DFT results

a shorted capacitor of wurtzite AlN (0001) between SrO-ended SrNbO3(001) electrodes (8 cation planes thick, cubic perovskite SrNbO3 strained to fit the film, abrupt single-domain model, planes counted from the interface that the polarization points away from) was studied in r²SCAN+rVV10 (remark: not checked against measurements; the electrode is strained by up to 5.7%; an electrode reconstructed), where its N(E$_{F}$) in cation plane 7 equals 0.018 per eV per cation and its N(E$_{F}$) in cation plane 8 equals 0.16 per eV per cation.

Within rev-vdW-DF2, the reaction of adsorbed Al(CH3)3 with adsorbed RuF5 to form adsorbed Al(CH3)3F and RuF4 on Ru(0001) (remark: this method puts whole depositions too far uphill; a bond is so stretched that an adsorbate may be little more than its pieces; a pose with a barely broken bond is lower) is found to have a reaction energy E$_{rxn}$, non-interacting separate adsorbates of -1.82 eV.

Within ωB97M-V//ωB97X-D3(BJ), gaseous WBr3⁺ (triplet, cation of: tungsten tribromide) (remark: the singlet is spin-contaminated, so the true gap may differ much; a ground state's spin is unsure) is found to have a relative electronic energy of the singlet (triplet = 0) of 0.05 eV.

The etch step *AlF + *F → AlF2(g) (the Al is an adatom, and takes F from the terrace) on RuAl(110) with 1.0 F per nm² on its terrace (1.00 nm² cell) was studied in r²SCAN+rVV10 (remark: r2SCAN+rVV10's magnetism here may be an artefact), where its zero-point energy correction to the barrier height equals -0.01 eV.

Within DD-r²SCAN, the V$_{Ge}$ defect in zinc-blende Si$_{0.5}$Ge$_{0.5}$ (an ordered alloy, net spin 1 μB at charge -1 and 2 μB at charge -2) (remark: the same atoms are lower as another defect; the spin is unsure) is found to have a configuration coordinate displacement ΔQ for the -1/-2 transition of 3.20 amu^½ Å and a largest atomic displacement between the -1 and -2 charge states of 0.19 angstrom.

Within ωB97X-D3(BJ), the protolytic elimination of CH$_{3}$CHCH$_{2}$ from Co(CH$_{2}$CHCH$_{2}$)(CO)$_{3}$ + HCOOH to form Co(HCOO)(CO)$_{3}$ in the gas phase is found to have a r(Co–O) for the bond formed in the first product of 2.07 angstrom, a MBO of the newly formed Co–O bond in product 1 of 0.77, a q$_{Hirshfeld}$(Co) in product 1 of 0.12 e, a new H–C bond length in the second product of 1.10 angstrom and a Mayer bond order of the new H-C bond in the second product of 0.96.

An N atom (bonded to 2 C and Ta; N-C 1.44 to 1.45 Å, N-Ta 2.03 Å; one of 4 alike) of gaseous pentakis(dimethylamido)tantalum (Ta(NMe2)5) (isolated molecule) was studied in HSE06 ΔSCF on r²SCAN+rVV10 geometries (remark: its lab check passed, but lacked some of these elements), where its nitrogen 1s ionisation energy referred to the vacuum level and calibrated against one measured line equals 402.80 eV and its XPS chemical shift of N 1s vs. N bonded to 3 H in NH$_{3}$(g) equals -2.72 eV.

Within r2SCAN meta-GGA, gallium nitride (P6$_{3}$mc) (wurtzite structure, in tension along [2-1-13], other stresses relaxed) is found to have an elastic strain energy per atom under a tensile strain of 1% of 0.9 meV atom⁻¹, an elastic strain energy per atom under a tensile strain of 2.5% of 6.0 meV atom⁻¹, an elastic strain energy per atom under a tensile strain of 5% of 23.9 meV atom⁻¹, an elastic strain energy per atom under a tensile strain of 7.5% of 52.4 meV atom⁻¹, an elastic strain energy per atom under a tensile strain of 10% of 90.4 meV atom⁻¹ and an elastic strain energy per atom under a tensile strain of 12.5% of 136.5 meV atom⁻¹.

Within r2SCAN meta-GGA, an O atom (bonded to 4 In; 2.68 Å from the defect) at an O vacancy holding one H (charge +1; as H on metal; the missing O was bonded to 4 In; nearest metals In at 1.9 Å, In at 2.2 Å, In at 2.3 Å, In at 2.5 Å and In at 3.7 Å) in amorphous In$_{2}$O$_{3}$ (a-In$_{2}$O$_{3}$) (remark: such values missed their lab check; a learned potential made the glass) is found to have a ¹⁷O quadrupolar coupling constant C_Q of 3.08 MHz and an EFG asymmetry parameter η of 0.40.

Within LAK on r²SCAN geometries, an In atom (bonded to 5 O; 3.67 Å from the defect) at an O vacancy (charge +2; the missing O was bonded to 1 Ga and 3 Zn; nearest metals Ga at 1.8 Å, Zn at 2.0 Å, Zn at 2.2 Å, Zn at 2.7 Å and In at 3.6 Å) in amorphous multicomponent oxide with In, Ga and Zn cations in a mole ratio of 2:1:2 (remark: such values missed their lab check, which had only other elements; a learned potential made the glass) is found to have a quadrupole coupling constant C_Q of ¹¹⁵In of 211 MHz.

vacant O site near the boundary between non-crystalline HfO$_{2}$ and non-crystalline InGaZnO$_{4}$ (2.0 Å into the amorphous InGaZnO4 from interface 2, total charge 0, reaction: the O vacancy + H2 → 2 H on its cations) was studied in HISS (remark: one path at one site in one model; not checked against measurements), where its E$_{IS}$ − E(site⁰) − E(H$_{2}$, gas) equals 0.64 eV, its saddle-point energy relative to the neutral site and H$_{2}$ at infinite separation equals 1.63 eV and its E$_{FS}$ relative to neutral site + H$_{2}$(g) equals 0.34 eV.

Within RPBE on rescaled r²SCAN geometries, a free-standing 0.46 nm thick (111) film of Mo3Al (Pm-3n) (7 atomic layers, both faces Al-terminated, 300 K, current along [1-21]) (remark: not checked against measurements) is found to have a ballistic conductance divided by width (G$_{b}$/W) of 2.47 G₀/nm, an area-specific ballistic conductance G$_{bal}$/A of 0.408 ×10¹⁵ S/m², a ballistic conductance per unit area relative to bulk of 0.800 and an electrical conductivity normalized to the bulk value for the same constant relaxation time of 0.309.

Within r²SCAN+rVV10//rev-vdW-DF2, CH$_{2}$OH_ad → HCHO_ad + H_ad on Al-terminated γ-TiAl (110) (remark: not checked against measurements; the slab's lower magnetic state isn't used) is found to have a reaction energy E$_{rxn}$, non-interacting separate adsorbates of -1.46 eV.

An O atom (in CO; bonded to C) of reacted tricarbonyl(2,3-dimethylbutadiene)ruthenium (split into C8H10O2Ru (on W) and CO (on W)) on pristine W(110) (coverage 0.88 per nm²) was studied in r²SCAN ΔSCF on r²SCAN+rVV10 geometries (remark: its lab check passed, but had no case like this; other products may be lower), where its O 1s core-level binding energy relative to E$_{F}$ (calibrated against one experimental peak) equals 531.03 eV.

Within LAK on r²SCAN geometries, a Ga atom (neighbours O at 1.80, 1.86 and 1.89 Å; nearest metal Ga at 2.95 Å; 1.78 Å from the defect) with the most spin in its sphere at an O vacancy (charge +1; the missing O was bonded to 3 Ga; nearest metals Ga at 1.8 Å, Ga at 1.8 Å, Ga at 2.8 Å, Ga at 3.1 Å and Ga at 3.6 Å) in amorphous Ga$_{2}$O$_{3}$ (a-Ga$_{2}$O$_{3}$) (remark: a learned potential made the glass; this form is never the stable one in HSE06) is found to have a s-orbital spin population in the atom's PAW sphere of 0.096 electrons, a p-orbital spin population in the atom's PAW sphere of 0.101 electrons and a local d spin magnetization in the PAW sphere of 0.006 electrons.

Within CCSD(T)//PBE0-D3(BJ), the gas-phase reaction Si(NCO)4 + HF → SiF(NCO)3 + HNCO (remark: not checked against measurements) is found to have a ΔrH(298 K) of -49.2 kJ/mol.